DFT (r2SCAN) run on Sc2ZnN (space group Cmcm, no. 63) finished: fraction of the positive contribution to thermal expansion canceled by modes with negative Grüneisen parameters at 300 K (r2SCAN) = 0.00 %, mean linear thermal expansion coefficient at 300 K within the full quasi-harmonic approximation (r2SCAN) = 10.9 ppm/K
DFT (r2SCAN) run on Hf3Co4Si4 (space group Immm) finished: fraction of the positive contribution to thermal expansion canceled by modes with negative Grüneisen parameters at 300 K (r2SCAN) = 0.00 %, mean linear thermal expansion coefficient at 300 K within the full quasi-harmonic approximation (r2SCAN) = 8.3 ppm/K, mean linear CTE mismatch with 21 × 10⁻⁶/K at 300 K (r2SCAN) = 13.0 ppm/K
DFT (r2SCAN) run on V6CoNi (space group Pm-3) finished: fraction of the positive contribution to thermal expansion canceled by modes with negative Grüneisen parameters at 300 K (r2SCAN) = 0.00 %, mean linear thermal expansion coefficient at 300 K within the full quasi-harmonic approximation (r2SCAN) = 7.2 ppm/K, thermal stress σth per kelvin on Si (α from r2SCAN) = 1.74 MPa/K
DFT (r2SCAN) run on γ-Ca2SiO4 (space group Pnma, no. 62) finished: fraction of the positive contribution to thermal expansion canceled by modes with negative Grüneisen parameters at 300 K (r2SCAN) = 7 %, mean linear thermal expansion coefficient at 300 K within the full quasi-harmonic approximation (r2SCAN) = 8.2 ppm/K, Young's modulus times the square of the r2SCAN mean linear thermal expansion coefficient at 300 K = 8.5 J/(m³ K²); vs expt.: Ca2SiO4 (β, P21/c): linear thermal expansion coefficient = 14.36 10⁻⁶/K (298 to 1273 K)